Simulation summary

| Formula | Symmetry | Functional | Result |
|---|---|---|---|
| hcp Hf | P63/mmc | DFT (PBEsol) | density of electronic states g(E) within roughly 0.2 eV on either side of the Fermi level 0.821 states/eV per atom |
| Hf2Fe3Ni4 | C2/m | optPBE-vdW | net magnetization 0.45 μB per atom |